[transition-state theory on ωB97M-V//r2SCAN+rVV10] amorphous Si₃N₄ film surface with NH₂ and NH site densities of 4.3 and 4.3 nm⁻², respectively, reaction [C5H9O2]* + HfCp(NMe2)3 → NMe2* + [C5H9O2]Hf(C5H5)(NMe2)2 (HfCp(NMe2)3 = (cyclopentadienyl)tris(dimethylamido)hafnium) at a full inhibitor layer of pivalic acid (bound by tBuCOOH + NH2* → C5H9O2* + NH3; 3.4 per nm²), less one molecule per cell,, 1.16 nm² slab cell, gas phase at 10 Pa (remark: not checked against measurements; from a constrained structure, not a true saddle; its edge-sharing tetrahedra may be unusually reactive; one patch of a glass that a learned potential made; the final products' energy is unknown; the slab has a lower form; with estimated vibrations): log10 of the net rate per site in s⁻¹, ignoring competing reactions (150 °C) = -43.9, log10 of the net rate per site in s⁻¹, ignoring competing reactions (250 °C) = -36.4, log10 of the net rate per site in s⁻¹, ignoring competing reactions (350 °C) = -31.2
[ωB97M-V//ωB97X-D3(BJ)] the gas-phase dissociation Bi(NMe2)⁺ → Bi + NMe2⁺ (remark: not checked against measurements; a ground state's spin is unsure; the ion is taken intact, though it has a lower isomer): dissociation energy at 0 K = 3.50 eV
[r2SCAN] polar orthorhombic (Pca2_1) HfO₂, Ce on 12.5% of cation sites, dopants filling adjacent cation planes in turn, planes normal to the polar phase's c axis, Hf₂₈Ce₄O₆₄ cell at zero stress, coherent polarization reversal in which polar layers become spacers and vice versa (remark: not checked against measurements; another path to the same state is lower): switching barrier = 44.9 meV per formula unit
[DD-PBE0] an O vacancy in amorphous In-Ga oxide (In:Ga = 1:5), mean over samples (remark: a learned potential made the glass; not checked against measurements): long-range migration barrier from the deepest site (charge +2) = 1.61 eV
[r2SCAN+rVV10] clean W(110), reaction acetone → C3H5O* + H* (by C-H scission), 1.13 nm² periodic slab model: C-H distance at the transition state (a bond that the reaction breaks) = 1.50 Å, lower bound on the transition state's imaginary frequency = 965 cm-1, zero-point correction to the transition-state energy (relative to the separated reactants) = -0.12 eV
[r2SCAN] zinc blende Ge₀.₅Si₀.₅, Zn_Si defect, ordered model, q = -2: on-site force constant of Zn (in any direction) = 9.0 eV/Å²
[r2SCAN+rVV10] wurtzite GaN(0001) capacitor with shorted NiAl(110) electrodes, 8-cation-layer film, NiAl electrodes (CsCl structure) strained to the film's lattice, monodomain, sharp interfaces (remark: the same calculation in HSE06 missed its lab check; a band edge is near the Fermi level in r2SCAN+rVV10, so carriers may spill into the film; in GaN, electron barriers came out too high and hole barriers too low): electron barrier (interface that the polarization points away from) = 0.29 eV, electron barrier (interface that the polarization points toward) = 1.15 eV, hole barrier (interface that the polarization points away from) = 2.02 eV, hole barrier (interface that the polarization points toward) = 1.16 eV
[harmonic transition-state theory on r2SCAN+rVV10//rev-vdW-DF2] the reaction CH3* → CH2* + H* on Si-terminated IrSi(011) (axes b < a < c) (remark: the same calculation in rev-vdW-DF2 missed its lab check on barriers): log10 of the forward rate constant in s⁻¹ (200 °C) = 1.6, log10 of the forward rate constant in s⁻¹ (300 °C) = 3.4, log10 of the forward rate constant in s⁻¹ (400 °C) = 4.8, log10 of the backward rate constant in s⁻¹ (300 °C, per site at unit coverages) = 7.4